Computed values

- orthorhombic SrCuO2, Zn-for-Cu substitution (ZnCu), 1 in 8: SG4 average DOS within approximately ±0.4 eV of the Fermi level 0.211 states/eV per atom
- trigonal PbCd2STe2 (No. 156), neutral missing S atom (VS), 24-atom cell: HSE06 theoretical width of the largest electronic gap close to E_F 0.737 eV, theoretical occupied-unoccupied gap 0.737 eV
- NaSr2LaS4 (P2/m), neutral Sr vacancy (site 1 of 2), 32-atom cell: PBEsol+D3(BJ) (remark: doubtful: the moment doesn't fit the electron count, so bands are partly filled on this k-mesh) total spin moment m_s of the cell 1.41 μB, largest single-site spin moment (m_max) 0.339 μB
- tetragonal TiIn3 (No. 139): PET-OMAD-S (machine-learned potential) (remark: without LO-TO splitting) highest optical phonon frequency at Γ 192 1/cm
- (010) monoclinic BiIn3Se6 surface (No. 11), 8.3 Å film: HSE12 theoretical direct gap E_g,dir 2.736 eV
- orthorhombic Ti3Mn5In (No. 44): r²SCAN (remark: doubtful: it includes the strain energy of another functional's geometry) energy relative to the composition-weighted average of Ti8In and Mn8In in their I4/mmm forms -160.5 meV per atom
- hexagonal LaFI2 (No. 194), atomically thin sheet, 4 layers: TASK IP 6.96 eV
- trigonal NbSi4C5 (No. 156), Ta-for-Nb substitution (TaNb), 1 in 7: GAM average DOS within approximately ±0.4 eV of the Fermi level 0.221 states/eV per atom
- SnGe4SiN8 (F-43m), neutral Si-on-Ge antisite, 28-atom cell, from the pure elements: HSE06 (remark: doubtful: it includes the strain energy of another functional's geometry) formation energy -2.29 eV
- trigonal Ba3Ru2NiO9 (No. 164), neutral missing Ba atom (VBa) (site 1 of 2), 30-atom cell, from the pure elements: PBEsol (remark: not the ground state; doubtful: a reported test of magnetic order or of stability may not show what is said of it) formation energy 6.29 eV
- cubic tungsten trioxide, Cu-for-W substitution (CuW), 6.25% Cu: r²SCAN (remark: doubtful) total spin moment m_s of the cell 5 μB, largest single-site spin moment (m_max) 1.161 μB
- (110) tetragonal Ti2Ag5 surface (No. 139), 8.2 Å film: r2SCAN+rVV10 electron work function 4.11 eV
- HfZrS2Se2 (P21/m), sheet, 4 layers: PET-OMat-S+D3(BJ) (machine-learned potential) cleaving energy 0.43 J/m^2
- alpha-gadolinium sesquisulfide: HSE06 largest single-site spin moment (m_max) 7.015 μB
- Ti2TaNbC4 (R-3m): BEEF-vdW average DOS within approximately ±0.4 eV of the Fermi level 0.310 states/eV per atom
- orthorhombic SrMgPd2Hg (No. 22): mBEEF average DOS within approximately ±0.4 eV of the Fermi level 0.341 states/eV per atom
- rhombohedral In5Ga3As8 (No. 146): r²SCAN unit-cell parameter a 10.33 Å, c 12.56 Å
- PdNi2P, (010)-cut slab, about 8 Å thick (on the ordered crystal's own axes), with Rh for the outermost Pd: PBEsol average DOS within approximately ±0.2 eV of the Fermi level 0.733 states/eV per atom
- (100) tetragonal InAlS2 surface (No. 140), 11.7 Å film: PBEsol theoretical bandgap energy 0.00 eV
- hexagonal SnGe (No. 194): HSEsol theoretical bandgap energy 0.00 eV
- (11-20) trigonal MgHgZn2Te4 surface (No. 156), 6.6 Å film: r²SCAN surface formation energy 0.24 J/m^2
- tetragonal Sr2MgAu4Ge3 (No. 115), Ag-for-Au substitution (AgAu) (site 1 of 3), 1 in 16: HISS average DOS within approximately ±0.4 eV of the Fermi level 0.310 states/eV per atom
- (100) tetragonal SnGe2 surface (No. 119), 8.4 Å film, hydrogen-capped: r²SCAN slab thickness between the outermost non-H nuclei 6.371 Å, closest contact distance among atoms other than hydrogen 2.443 Å
- KCuTe, (11-20)-cut slab, about 11 Å thick (on the ordered crystal's own axes), with Rb for the outermost K: HSE06 CBM depth below vacuum 2.01 eV